First-principles data

Task: estimate the PBEsol result for Na3LiS4 (P-3m1) (remark: doubtful).
Answer: mean electronic relative permittivity 4.704 and long-wavelength refractive index (mean over directions) 2.169

Task: estimate the PBE result for CoNiSi (F-43m).
Answer: formation energy -0.05 eV/atom

Task: estimate the r2SCAN+D3(BJ) result for HgZnS2 (P-3m1) (remark: doubtful: it includes the strain energy of another functional's geometry).
Answer: formation energy -0.45 eV/atom

Task: estimate the LDA result for In4PAs2Sb (Pmm2).
Answer: volume 28.3 Å³/atom